Calculated properties

Br4F4Pb3Sn (Cm), +1.6% strain applied along the [010] axis by DD-RSH-CAM+SOC => theoretical energy gap 3.45 eV
Au2CaSrZn (Imm2), +2% strain applied along the [001] axis by AM05 => theoretical energy gap 0.00 eV
ordered BeS0.2Te0.8 (R3m) by HSE06 => theoretical energy gap 2.40 eV
TiAsH (F-43m) by rVV10 => theoretical energy gap 0.00 eV
Be3S3SeZn (P3m1) by M06-SX => theoretical energy gap 4.27 eV
FeIr3 (I4/mmm) by HSE06 => theoretical energy gap 0.00 eV
CsNbO4Rb2 (I-42m) by AM05 => theoretical energy gap 3.67 eV
H2KN (P21/m) by evGW0@r2SCAN => theoretical energy gap 5.34 eV
ordered Sr0.5Ca0.5RhSn (Imma) by HSE06 => theoretical energy gap 0.00 eV
Br4InNaRb2 (P2/m) by HSE06 => theoretical energy gap 3.64 eV
BeCd4Se5 (I-4) by HSE06 => theoretical energy gap 1.93 eV
tetragonal S2Si (I-42d), [100] axis strained by +1%, remaining dimensions unchanged by MN12-SX => theoretical energy gap 4.19 eV
MgSnSe2 (R-3m) by r2SCAN0 => theoretical energy gap 1.44 eV
CdF4In2 (I4/mmm) by rVV10 => theoretical energy gap 1.33 eV
AgAl4 (R-3m), in the CoAl4 lattice by PBEsol+SOC => theoretical energy gap 0.00 eV
ordered Mg0.125Zn0.875O (P3m1), +3% (0001) biaxial strain, out-of-plane dimension fixed by r2SCAN+D3(BJ) => theoretical energy gap 1.46 eV